At the r2SCAN+rVV10 level, the BaNbO3(100)/Ag(100) interface shows a work of separation per unit area of 1.29 J/m², a shortest interfacial contact distance of 2.52 Å and a Φ(BaNbO3) − Φ(Ag) of -1.83 eV.

According to r2SCAN+rVV10, the Ir(100)/YScO3(100) interface, fit 2 has a shortest interfacial contact distance of 2.05 Å and an interfacial dipole energy of 1.95 eV.

At the r2SCAN+rVV10 with HSE06 band edges level, P-3m1 Ba5Ta4O15(0001) on P63/mmc K3As(0001) shows a VBM of Ba5Ta4O15 relative to K3As of -3.88 eV and a CBM of Ba5Ta4O15 relative to K3As of -0.258 eV.

According to r2SCAN, MoW on amorphous HfO2 (remark: a learned potential made the glass; this method failed a lab check: effective work function on HfO₂) has an EWF of 3.90 eV.

According to r2SCAN+rVV10 with HSE06 band edges, AlSb(110) grown on Bi2O2Te(103) has a VBM of AlSb relative to Bi2O2Te of 0.199 eV and a CBM of AlSb relative to Bi2O2Te of 1.55 eV.

According to r2SCAN+rVV10 with HSE06 band edges, P63/mmc K3P(0001) on Fd-3m Ge(100) has a VBM of K3P relative to Ge of -0.804 eV and a CBM of K3P relative to Ge of -0.602 eV.

At the r2SCAN+rVV10 level, the TbHg(110)/GaF3(01-12) interface (remark: this method failed a lab check: work of separation) shows a work of separation per unit area of 2.30 J/m².

According to r2SCAN+rVV10, the ZnSe(100)/NdOBr(001) interface has a work of separation per unit area of 0.417 J/m², a shortest interfacial contact distance of 2.94 Å and an interfacial dipole energy of 0.358 eV.

At the r2SCAN+rVV10 with HSE06 band edges level, trigonal SiO2(10-11) grown on rhombohedral GeTe(11-20), fit 2 shows a VBM of SiO2 relative to GeTe of -4.49 eV and a CBM of SiO2 relative to GeTe of 2.67 eV.

At the r2SCAN+rVV10 level, the cubic LaAlO3(100)/GaP(100) interface, fit 2 shows a work of separation per unit area of 1.48 J/m², a shortest interfacial contact distance of 1.85 Å and an interfacial dipole energy of -1.89 eV.

At the r2SCAN+rVV10 with HSE06 band edges level, CaZn2As2(0001) grown on InP(111)B shows a VBM of CaZn2As2 relative to InP of 0.229 eV and a CBM of CaZn2As2 relative to InP of 0.0609 eV.

According to r2SCAN+rVV10, the Zr(0001)/Li3As(0001) interface (remark: this method failed a lab check: work of separation) has a work of separation per unit area of 1.08 J/m².

According to r2SCAN+rVV10, 1L-α-In2Se3 (tetrahedral In down)/Pt(111) has an unrelaxed work of separation W_sep of 0.943 J/m², an interfacial spacing of 2.40 Å, a contact work function of 5.84 eV and a change in E_vac after adding the 2D layer of 0.131 eV.

According to r2SCAN+rVV10, the PbF2(111)/hexagonal MoTe2(0001) interface has a work of separation per unit area of 0.289 J/m², a shortest interfacial contact distance of 3.20 Å and an interfacial dipole energy of 0.0927 eV.

According to r2SCAN, the tetragonal LiNi4Cd8(001) surface (I4/mmm, #139) (no spin) has a γ_surf of 1.04 J/m².

According to r2SCAN+rVV10, Sr-terminated SrHfO3(010) (orthorhombic perovskite structure) covered by Ti(0001) has an interfacial separation of 2.48 Å.

At the r2SCAN+rVV10 level, Im-3m Mo(110) on Pa-3 SrN2O6(110) shows a shortest interfacial contact distance of 1.83 Å and an interfacial dipole energy of 0.692 eV.

At the r2SCAN+rVV10 with HSE06 band edges level, MoO3(100) grown on CaGe2O5(100) shows a VBM of MoO3 relative to CaGe2O5 of -0.942 eV and a CBM of MoO3 relative to CaGe2O5 of -2.41 eV.

At the r2SCAN+rVV10 level, C2/m Sr2Ru3O10(110) on Fm-3m TaN(100) shows a work of separation per unit area of 4.70 J/m², a shortest interfacial contact distance of 1.77 Å and a Φ(Sr2Ru3O10) − Φ(TaN) of 2.36 eV.

At the r2SCAN+rVV10 level, the ScNi2(111)/ZnTe(110) interface shows a shortest interfacial contact distance of 2.30 Å and an interfacial dipole energy of -0.222 eV.

According to PBEsol, monoclinic Hf2Ti2N3 (C2/m, #12) has a V/N of 11.8 Å^3/atom.

According to r2SCAN+rVV10, the BaMgF4(010)/CuGaSe2(110) interface has a work of separation per unit area of 0.517 J/m², a shortest interfacial contact distance of 2.03 Å and an interfacial dipole energy of -0.328 eV.

According to r2SCAN+rVV10, the Sn(110)/ThP(100) interface has a work of separation per unit area of 1.20 J/m², a shortest interfacial contact distance of 3.27 Å and a Φ(Sn) − Φ(ThP) of 1.63 eV.

According to r2SCAN+rVV10, Im-3m Ta(100) on I41/a ZrGeO4(001) (remark: this method failed a lab check: work of separation) has a work of separation per unit area of 2.38 J/m².